DFT results

Within AM05, CaIn2GeCl6 (R3) is found to have an atomic volume of 29.3 A^3/atom.
Within PBEsol+D3, C12H14N4O6Cd (P-1) (remark: doubtful: it includes the strain energy of another functional's geometry) is found to have an E_form of -0.49 eV/atom.